DFT results

r2SCAN+rVV10 predicts that Pt2SSe3 (P-1, No. 2) has a density of states within about 0.4 eV of the Fermi level of 0.182 states/eV per atom. WC gives Ir5Sn7 (I4mm, No. 107) ((001) in-plane biaxial strain of -4.5%) a density of states within about 0.4 eV of the Fermi level of 0.316 states/eV per atom. RPBE predicts that V5B2Si (I4/mcm) (+2% uniaxial strain along [110]) has a density of states within about 0.4 eV of the Fermi level of 0.457 states/eV per atom. r²SCAN predicts that TaNb7N8 (Pmm2, No. 25) (+4.5% [010] uniaxial strain) has a density of states within about 0.4 eV of the Fermi level of 0.160 states/eV per atom, an energy relative to the unstrained cell of 38.36 meV/atom and a uniaxial stress, positive in tension of 25.92 GPa. LDA gives BaScIr6Si4 (P6/mmm) (at 6 GPa) (remark: doubtful) a density of states within about 0.4 eV of the Fermi level of 0.330 states/eV per atom. PBEsol+SOC predicts that W2GeSi3 (P2/m) has a density of states within about 0.4 eV of the Fermi level of 0.158 states/eV per atom. rev-vdW-DF2 gives WS2 (tungsten disulfide) (Pa-3, No. 205) a density of states within about 0.4 eV of the Fermi level of 1.030 states/eV per atom and an energy relative to the R-3m structure of 372.5 meV/atom. AM05 gives LaNi3 (R-3m) (+1% biaxial strain in the (0001) plane) (remark: doubtful) a density of states within about 0.4 eV of the Fermi level of 0.839 states/eV per atom.